First-principles data

## GaAl4P2As3 in No. 160
PBEsol+D3 results
calculated minimum direct band gap: 1.643 eV

## Hf2ZrSiSe8 in No. 111
mBJ results
optical transition energy (median): 3.867 eV

## V4AlSn in I422
DFT-LDA results
formation energy per atom: 0.2 eV/atom

## CdI2-type TiTe2, under uniaxial strain of -1% in the [11-20] direction
PBEsol+DMFT results
maximum dynamically screened moment of a d shell in the paramagnetic state: 0.111 μB
largest instantaneous d-shell magnetic moment: 1.548 μB
quasiparticle mass renormalization: 1.150

## Nb3VPt4Si4 in No. 6
r²SCAN results
average V-site bond length (13 nearest neighbors): 2.879 Å

## NiAgCu6 in Pmm2, -1% biaxial strain in the (010) plane
EAM (force field) results
average volume per atom: 13 Å3/atom

## Os4FeGa5 in P4/mmm, -1.6% biaxial strain in the (110) plane
GGA-PBEsol results
unit-cell parameter a: 2.995 Å
lattice parameter c: 14.58 Å
theoretical density: 14.80 g cm⁻³
avg. NN distance rNN: 2.536 Å
minimum first-shell distance around Fe: 2.475 Å
largest Fe–ligand distance in the first coordination shell: 2.527 Å

## Ta5WMn4 in P4/mmm
SevenNet-l3i5 (machine-learned potential) results
formation energy per atom: -0.2 eV/atom

## RbMgCuTe2 in No. 119
DD-RSH-CAM results
calculated band gap: 3.1 eV

## Mg2ZrGeO6 in No. 146
DFT-LDA results
remark: doubtful: it includes the strain energy of another functional's geometry
formation energy per atom: -3.0 eV/atom

## Bi2Si2O7 in No. 12
r²SCAN results
formation energy per atom: -2.3 eV/atom

## Zr3S2Te2Se2 in No. 1, P1 ordering, 40% unlike pairs
HSE06+D3(BJ) results
remark: doubtful: it includes the strain energy of another functional's geometry
formation energy per atom: -1.4 eV/atom

## Mn3Pt7 in No. 12, FM ordering
r²SCAN results
mean density of states in a window of roughly ±0.4 eV centred on EF: 0.674 states/eV per atom
spin polarization ratio near the Fermi energy: 16.38 %
largest on-site spin moment: 4.088 μB

## Ti2TaMoGeSi in No. 6
vdW-DF-cx results
mean density of states in a window of roughly ±0.4 eV centred on EF: 0.703 states/eV per atom

## TaNi7 in P-6m2
HSE results
calculated band gap: 0.0 eV

## ZrTiWTe6 in No. 163
HSE results
mean density of states in a window of roughly ±0.4 eV centred on EF: 0.433 states/eV per atom

## HfZrMn4 in F-43m, spins tetrahedral
GGA-PBEsol results
average volume per atom: 14 Å3/atom

## BaFe2As4O14 in No. 15
MACE-MPA-0 (machine-learned potential) results
remark: not the ground state; without LO-TO splitting
ω_max(Γ): 924 cm^-1

## ZrTi2Pt in No. 40
GGA-PBEsol results
mean density of states in a window of roughly ±0.2 eV centred on EF: 1.242 states/eV per atom

## SrCdTi2N4 in No. 99
r2SCAN-L results
average volume per atom: 14 Å3/atom

## Hf3InN in No. 221
HSE results
calculated band gap: 0.0 eV

## Nb4Cu3 in No. 191
DFT-LDA results
average volume per atom: 15 Å3/atom

## SrMg2P2O8 in R3m
GGA-PBEsol results
remark: doubtful
directional harmonic mean hole mass ⟨1/mh*⟩⁻¹: 3.997 m_e

## Co5Mo3 in P4/mmm
SevenNet-l3i5 (machine-learned potential) results
remark: not the ground state; doubtful: it relaxed to a cell whose proportions differ from the given one's by over 8%
average volume per atom: 13 Å3/atom

## Pt5PbGe in No. 123
HISS results
mean density of states in a window of roughly ±0.2 eV centred on EF: 0.106 states/eV per atom
Voigt–Reuss–Hill shear modulus: 73.09 GPa
VRH Young's modulus: 196.4 GPa
elastic constant C11: 292.4 GPa
elastic constant C12: 199.8 GPa
elastic constant C13: 151.6 GPa

## Zr2V2CN3 in No. 65, constrained to the Ti2V2CN3 lattice
PBEsol+DMFT results
maximum dynamically screened moment of a d shell in the paramagnetic state: 0.346 μB
largest instantaneous d-shell magnetic moment: 1.763 μB
quasiparticle mass renormalization: 1.404

## BaCa5O6 in C2/m
MS2 results
calculated band gap: 3.5 eV

## La3Cu4Ga4 in I-43m
PET-OMat-S (machine-learned potential) results
bulk modulus: 74 GPa

## GeSi5 in No. 156, under uniaxial strain of -1.2% in the [11-20] direction
B3LYP results
calculated minimum direct band gap: 2.059 eV

## CuAuBiSn2 in No. 156
HSE results
mean density of states in a window of roughly ±0.2 eV centred on EF: 0.382 states/eV per atom

## Mg4Te2I3Br in Cm
PBEsol+D3 results
directional harmonic mean hole mass ⟨1/mh*⟩⁻¹: 0.394 m_e

## CaLaSe2 in No. 123
r2SCAN+SOC results
formation energy per atom: -2.2 eV/atom